Calculated properties

Al3Cu2Fe in P4/mmm was studied in r2SCAN, where its net magnetic moment equals 0.00 μB/atom.

Within r2SCAN, Ge8La3Pd3 in C2/m is found to have a colour CIELAB (L*) of 79, a colour CIELAB (a*) of 0.00, a colour CIELAB (b*) of 3 and a colour CIELAB (C*) of 3.